First-principles data

tetragonal Sn3Pb3Ca2 (space group P-4m2, No. 115) / GGA-PBE / formation energy -0.35 eV/atom
Ge2SbGaTeSe4 (space group P3m1) / DFT-LDA (remark: doubtful: it includes the strain energy of another functional's geometry) / energy of mixing from Ge2SbGaTe5 and Ge2SbGaSe5 in the P3m1 structure 14.18 meV/atom
cubic perovskite rubidium magnesium hydride / HSEsol / calculated band gap 3.16 eV
orthorhombic VTiO4(100) slab (space group Cmmm, No. 65), 9.8-Å-thick slab / PET-OMat-S (machine-learned potential) / surface energy 0.71 J/m2
rhombohedral zinc silicon nitride(11-20) slab (space group R3m, No. 160), 9.2-Å-thick slab / PBE0@PBE / electron affinity 3.62 eV
monoclinic Ti3CN2(100) slab (space group C2/m, No. 12), 4.5-Å-thick slab / DFT-LDA / density of states within about 0.2 eV of the Fermi level 0.486 states/eV per atom
tetragonal Zr3HfO8 (space group I-42m, No. 121), point defect F_O (next to 1 Hf and 1 Zr), 1 in every 16 substituted / SevenNet-0 (machine-learned potential) / substitution energy 0.16 eV
monoclinic Cd2Mg2SeTe3 (space group Cm, No. 8), point defect In_Cd (site 2 of 2), doped with 12.5% indium / GGA-PBEsol / calculated widest gap near the Fermi level 0.784 eV / calculated gap between filled and empty levels 0.000 eV
trigonal HfSSe (space group P3m1, No. 156), 2D form, 1 layer thick / PBE+D3(BJ) / mean distance to the nearest neighbour 2.588 Å / height between the outermost atoms 3.035 Å / lattice constant a 3.676 Å
orthorhombic InAlScYN4 (space group Pmm2, No. 25) / r²SCAN / volume 12.0 Å³/atom
rhombohedral Sr4SSe3(10-10) slab (space group R-3m, No. 166), 6.3-Å-thick slab / GGA-PBEsol / surface energy 0.95 J/m2
monoclinic ZrHf3Se8 (space group P2/m, No. 10), neutral point defect V_Se (site 4 of 4), 24-atom supercell, referenced to the pure elements / PBE+D3(BJ) / formation energy 3.81 eV
SnGeO4 (space group I41/a) / rigid-ion Morse (force field) / volume 10.9 Å³/atom
gallium monoarsenide(110) slab, 12.2-Å-thick slab / WC+SOC / electron affinity 4.09 eV [experiment: electron affinity 4 eV ((110) face, disordered oxygen-covered surface, in UHV)]
Ba2LaCu2TlO7 (space group Pmm2), neutral O vacancy (site 4 of 4), 26-atom cell / GGA-PBEsol / density of states within about 0.4 eV of the Fermi level 0.209 states/eV per atom
orthorhombic ZnCdSSe(010) slab (space group Pmc21, No. 26), 21.1-Å-thick slab / GGA-PBEsol / electron affinity 4.41 eV